DFT results

Formula & Case & Theory & Remark & Nuclear quadrupole coupling constant C_Q of ¹⁷O [MHz] \\
\hline
a-InGaZnO$_{4}$ (cooling rate 3 K/ps) & O atom (bonded to 3 Ga; 2.54 Å from the defect) at an O vacancy (charge +2; the missing O was bonded to 2 Ga and 1 Zn; nearest metals Ga at 1.9 Å, Ga at 2.0 Å, Zn at 2.7 Å, Zn at 2.8 Å and Zn at 3.2 Å) & HSE06 on r2SCAN geometries & such values missed their lab check; a learned potential made the glass & 5.36 \\